Calculated properties

| Crystal | Space group | Theory | Calculated band gap Eg [eV] | experiment |
|---|---|---|---|---|
| Heusler Pd₂ZrAl | - | DFT (r2SCAN) | 0.00 | band gap = 0 eV (Heusler, a metal, no gap) |
| CaO2 | C2/c | hybrid DFT (HSE06) | 5.27 | - |
| W₃SeS₅ | Cmc2₁, #36 | HSE06+D3 | 1.22 | - |
| BaHfTe2 | P63/mmc | hybrid DFT (HSE06) | 0.00 | - |
| Ba₆In₂O | C2/m, #12 | r2SCAN+rVV10 | 0.00 | - |
| CrSnAs₂ | I2₁2₁2₁, #24 | HSE06+D3 | 0.00 | - |
| K₂Sr₈Te₉ | P2/m, #10 | G0W0 with spin-orbit coupling | 2.40 | - |
| Si3O3(PO4)2 | P1 | hybrid DFT (HSE06) | 7.23 | - |